## Rh2(SeO3)3 (P63/m)
DFT-r2SCAN results
rms vibrational amplitude of rhodium along a single axis at T = 0 K: 0.033 Å
rms vibrational amplitude of selenium along a single axis at T = 0 K: 0.037 Å
rms vibrational amplitude of oxygen along a single axis at T = 0 K: 0.060 Å

## LaNi2B2C (I4/mmm, No. 139)
DFT-r2SCAN results
rms vibrational amplitude of lanthanum along a single axis at T = 0 K: 0.033 Å
rms vibrational amplitude of nickel along a single axis at T = 0 K: 0.041 Å
rms vibrational amplitude of boron along a single axis at T = 0 K: 0.060 Å
rms vibrational amplitude of carbon along a single axis at T = 0 K: 0.057 Å

## Mg30CdZnO32 (P4/mmm, No. 123)
DFT-r2SCAN results
rms vibrational amplitude of magnesium along a single axis at T = 0 K: 0.047 Å
rms vibrational amplitude of cadmium along a single axis at T = 0 K: 0.032 Å
rms vibrational amplitude of zinc along a single axis at T = 0 K: 0.039 Å
rms vibrational amplitude of oxygen along a single axis at T = 0 K: 0.051 Å

## La2BiNiO6 (P2_1/c, No. 14)
r2SCAN+U results
rms vibrational amplitude of lanthanum along a single axis at T = 0 K: 0.035 Å
rms vibrational amplitude of bismuth along a single axis at T = 0 K: 0.029 Å
rms vibrational amplitude of nickel along a single axis at T = 0 K: 0.040 Å
rms vibrational amplitude of oxygen along a single axis at T = 0 K: 0.062 Å

## FeSbTe (P2_1/c, No. 14)
DFT-r2SCAN results
rms vibrational amplitude of iron along a single axis at T = 0 K: 0.039 Å
rms vibrational amplitude of antimony along a single axis at T = 0 K: 0.035 Å
rms vibrational amplitude of tellurium along a single axis at T = 0 K: 0.033 Å

## Ca2AlGeP (P2_1/m, No. 11)
DFT-r2SCAN results
rms vibrational amplitude of calcium along a single axis at T = 0 K: 0.056 Å
rms vibrational amplitude of aluminum along a single axis at T = 0 K: 0.054 Å
rms vibrational amplitude of germanium along a single axis at T = 0 K: 0.044 Å
rms vibrational amplitude of phosphorus along a single axis at T = 0 K: 0.056 Å

## PrIr2B2 (Fddd, No. 70)
DFT-r2SCAN results
rms vibrational amplitude of praseodymium along a single axis at T = 0 K: 0.037 Å
rms vibrational amplitude of iridium along a single axis at T = 0 K: 0.027 Å
rms vibrational amplitude of boron along a single axis at T = 0 K: 0.060 Å

## Sr2MgBi2 (Cmc2_1, No. 36)
r2SCAN+rVV10 results
rms vibrational amplitude of strontium along a single axis at T = 0 K: 0.048 Å
rms vibrational amplitude of magnesium along a single axis at T = 0 K: 0.063 Å
rms vibrational amplitude of bismuth along a single axis at T = 0 K: 0.038 Å

## vacancy-ordered double perovskite Cs2PtCl6
r2SCAN+rVV10 results
rms vibrational amplitude of cesium along a single axis at T = 0 K: 0.048 Å
rms vibrational amplitude of platinum along a single axis at T = 0 K: 0.035 Å
rms vibrational amplitude of chlorine along a single axis at T = 0 K: 0.060 Å

## beta-RbCuC2
DFT-r2SCAN results
rms vibrational amplitude of rubidium along a single axis at T = 0 K: 0.062 Å
rms vibrational amplitude of copper along a single axis at T = 0 K: 0.056 Å
rms vibrational amplitude of carbon along a single axis at T = 0 K: 0.071 Å

## BaSi2As2 (P4_2mc, No. 105)
r2SCAN+rVV10 results
rms vibrational amplitude of barium along a single axis at T = 0 K: 0.042 Å
rms vibrational amplitude of silicon along a single axis at T = 0 K: 0.049 Å
rms vibrational amplitude of arsenic along a single axis at T = 0 K: 0.043 Å

## A15 V3Si
DFT-r2SCAN results
rms vibrational amplitude of vanadium along a single axis at T = 0 K: 0.042 Å
rms vibrational amplitude of silicon along a single axis at T = 0 K: 0.046 Å

## Cs2KMoF6 (Fm-3m, No. 225)
r2SCAN+U results
rms vibrational amplitude of cesium along a single axis at T = 0 K: 0.049 Å
rms vibrational amplitude of potassium along a single axis at T = 0 K: 0.054 Å
rms vibrational amplitude of molybdenum along a single axis at T = 0 K: 0.038 Å
rms vibrational amplitude of fluorine along a single axis at T = 0 K: 0.081 Å

## orthorhombic KBF4
DFT-r2SCAN results
rms vibrational amplitude of potassium along a single axis at T = 0 K: 0.066 Å
rms vibrational amplitude of boron along a single axis at T = 0 K: 0.063 Å
rms vibrational amplitude of fluorine along a single axis at T = 0 K: 0.079 Å

## Cu2TiS3 (C2/m, No. 12)
DFT-r2SCAN results
rms vibrational amplitude of copper along a single axis at T = 0 K: 0.052 Å
rms vibrational amplitude of titanium along a single axis at T = 0 K: 0.045 Å
rms vibrational amplitude of sulfur along a single axis at T = 0 K: 0.049 Å

## AgCuGa2Se4 (I-4)
DFT-r2SCAN results
rms vibrational amplitude of silver along a single axis at T = 0 K: 0.052 Å
rms vibrational amplitude of copper along a single axis at T = 0 K: 0.056 Å
rms vibrational amplitude of gallium along a single axis at T = 0 K: 0.045 Å
rms vibrational amplitude of selenium along a single axis at T = 0 K: 0.043 Å

## Nb3SeBr7 (P3m1)
r2SCAN+rVV10 results
rms vibrational amplitude of niobium along a single axis at T = 0 K: 0.036 Å
rms vibrational amplitude of selenium along a single axis at T = 0 K: 0.039 Å
rms vibrational amplitude of bromine along a single axis at T = 0 K: 0.044 Å

## Li3FeN2 (Ibam)
DFT-r2SCAN results
rms vibrational amplitude of lithium along a single axis at T = 0 K: 0.081 Å
rms vibrational amplitude of iron along a single axis at T = 0 K: 0.038 Å
rms vibrational amplitude of nitrogen along a single axis at T = 0 K: 0.055 Å

## RaNb2O6 (P21/c)
DFT-r2SCAN results
rms vibrational amplitude of radium along a single axis at T = 0 K: 0.036 Å
rms vibrational amplitude of niobium along a single axis at T = 0 K: 0.032 Å
rms vibrational amplitude of oxygen along a single axis at T = 0 K: 0.059 Å

## LiTl3F6 (Fm-3m, No. 225)
DFT-r2SCAN results
rms vibrational amplitude of lithium along a single axis at T = 0 K: 0.097 Å
rms vibrational amplitude of thallium along a single axis at T = 0 K: 0.043 Å
rms vibrational amplitude of fluorine along a single axis at T = 0 K: 0.079 Å

## γ-Na2BeF4 (Pnma)
DFT-r2SCAN results
rms vibrational amplitude of sodium along a single axis at T = 0 K: 0.066 Å
rms vibrational amplitude of beryllium along a single axis at T = 0 K: 0.063 Å
rms vibrational amplitude of fluorine along a single axis at T = 0 K: 0.066 Å

## MgZnPdO4 (Imma)
DFT-r2SCAN results
rms vibrational amplitude of magnesium along a single axis at T = 0 K: 0.048 Å
rms vibrational amplitude of zinc along a single axis at T = 0 K: 0.041 Å
rms vibrational amplitude of palladium along a single axis at T = 0 K: 0.029 Å
rms vibrational amplitude of oxygen along a single axis at T = 0 K: 0.051 Å

## TcCl4 (Pbca, No. 61)
r2SCAN+rVV10 results
rms vibrational amplitude of technetium along a single axis at T = 0 K: 0.041 Å
rms vibrational amplitude of chlorine along a single axis at T = 0 K: 0.061 Å

## ScNbSi2O8 (I-4m2, No. 119)
DFT-r2SCAN results
rms vibrational amplitude of scandium along a single axis at T = 0 K: 0.039 Å
rms vibrational amplitude of niobium along a single axis at T = 0 K: 0.029 Å
rms vibrational amplitude of silicon along a single axis at T = 0 K: 0.038 Å
rms vibrational amplitude of oxygen along a single axis at T = 0 K: 0.053 Å

## GaTeCl (Pnnm)
r2SCAN+rVV10 results
rms vibrational amplitude of gallium along a single axis at T = 0 K: 0.046 Å
rms vibrational amplitude of tellurium along a single axis at T = 0 K: 0.040 Å
rms vibrational amplitude of chlorine along a single axis at T = 0 K: 0.067 Å

## Cs2CuMnCl6 (P4/nmm, No. 129)
r2SCAN+U+rVV10 results
rms vibrational amplitude of cesium along a single axis at T = 0 K: 0.046 Å
rms vibrational amplitude of copper along a single axis at T = 0 K: 0.053 Å
rms vibrational amplitude of manganese along a single axis at T = 0 K: 0.051 Å
rms vibrational amplitude of chlorine along a single axis at T = 0 K: 0.062 Å

## Ni8Ge (I4/mmm, No. 139)
DFT-r2SCAN results
rms vibrational amplitude of nickel along a single axis at T = 0 K: 0.039 Å
rms vibrational amplitude of germanium along a single axis at T = 0 K: 0.038 Å

## SrAl2Ge2 (P-3m1, No. 164)
DFT-r2SCAN results
rms vibrational amplitude of strontium along a single axis at T = 0 K: 0.043 Å
rms vibrational amplitude of aluminum along a single axis at T = 0 K: 0.054 Å
rms vibrational amplitude of germanium along a single axis at T = 0 K: 0.042 Å

## Gd2W3O12 (C2/c)
DFT-r2SCAN results
rms vibrational amplitude of gadolinium along a single axis at T = 0 K: 0.031 Å
rms vibrational amplitude of tungsten along a single axis at T = 0 K: 0.030 Å
rms vibrational amplitude of oxygen along a single axis at T = 0 K: 0.059 Å

## RbFe2S3 (Cmcm, No. 63)
DFT-r2SCAN results
rms vibrational amplitude of rubidium along a single axis at T = 0 K: 0.060 Å
rms vibrational amplitude of iron along a single axis at T = 0 K: 0.048 Å
rms vibrational amplitude of sulfur along a single axis at T = 0 K: 0.059 Å

## Ba2Fe2Ti4O13 (C2/m, No. 12)
r2SCAN+U results
rms vibrational amplitude of barium along a single axis at T = 0 K: 0.038 Å
rms vibrational amplitude of iron along a single axis at T = 0 K: 0.039 Å
rms vibrational amplitude of titanium along a single axis at T = 0 K: 0.039 Å
rms vibrational amplitude of oxygen along a single axis at T = 0 K: 0.057 Å

## Ni2Co3O8 (P-1, No. 2)
r2SCAN+U results
rms vibrational amplitude of nickel along a single axis at T = 0 K: 0.037 Å
rms vibrational amplitude of cobalt along a single axis at T = 0 K: 0.033 Å
rms vibrational amplitude of oxygen along a single axis at T = 0 K: 0.049 Å